Computed values

According to MACE-MPA-0 (machine-learned potential), Ga4Al3As3Sb4 in R3m has a volume of 27.1 Å³/atom.
According to PBEsol, Hf$_3$Ta$_2$WN$_6$ in P3m1, #156 (+1.5% uniaxial deformation along [11$\bar{2}$0]) has a volume of 10.8 Å³/atom.